Computed values

Formula & Case & Theory & Remark & E_slab+ads − E_slab − E_ads,free [eV] \\
\hline
hydroxylated α-Al2O3(0001) (15.3 bridging OH per nm²) with adsorbed H2O2 & adsorbed as the whole molecule, 0.73 per square nanometre & HSE06-D3//r2SCAN+rVV10 & not checked against measurements & -0.75 \\
SiMe3Cl adsorbed on bare monoclinic ZrO2(-111) & coverage 0.75 per nm², intact & RPA@PBEsol//r2SCAN+rVV10 & not checked against measurements; at best metastable, as a reacted form is lower in r2SCAN+rVV10 & -0.65 \\
(3-aminopropyl)triethoxysilane adsorbed on Si(100)-(2×1), with one Cl on each dimer atom & adsorbed as the whole molecule, 0.42 per square nanometre & HSE06-D3//r2SCAN+rVV10 & not checked against measurements & -0.95 \\
adsorbed N2H4 on bare Mo(110) & adsorbed as the whole molecule, 0.89 per square nanometre & RPBE & the same calculation in r2SCAN+rVV10 missed its lab check & -0.94 \\
hexafluoroacetylacetone (enol) adsorbed on hydroxylated hexagonal La2O3(0001), with 10.0 OH per nm² & adsorbed as the whole molecule, 0.83 per square nanometre & HSE06-D3//r2SCAN+rVV10 & not checked against measurements; one of several forms of this termination; the surface is metastable, as it has a lower form; a bond of the surface opens & -2.04 \\
butanal adsorbed on amorphous SiO2 with 4.1 F per nm² & adsorbed as the whole molecule, 0.69 per square nanometre & rev-vdW-DF2//r2SCAN+rVV10 & not checked against measurements; one small patch, and a learned potential made the glass; the surface is metastable, as it has a lower form; at best metastable, as a reacted form is lower in r2SCAN+rVV10 & -0.58 \\
clean AlN(10-10) with adsorbed SiH4 & adsorbed as the whole molecule, 1.08 per square nanometre & ωB97M-V//r2SCAN+rVV10 & not checked against measurements; at best metastable, as a reacted form is lower in r2SCAN+rVV10 & -0.60 \\
adsorbed SF4 on clean Pnma NiSi(010), with b the shortest cell edge & adsorbed as the whole molecule, 0.89 per square nanometre & rev-vdW-DF2 & not checked against measurements; the thin slab distorts; the surface is metastable, as it has a lower form; at best metastable, as a reacted form is lower in r2SCAN+rVV10 & -1.10 \\